First-principles data

| Crystal | Space group | Method | Remark | Maximum zone-center phonon frequency (no LO-TO splitting) [cm^-1] |
|---|---|---|---|---|
| AgCuO2 | Pmmm, No. 47 | GGA-PBEsol | without LO-TO splitting | 537 |
| C5Si3 | Cm, No. 8 | PET-OMAD-S (machine-learned potential) | without LO-TO splitting | 993 |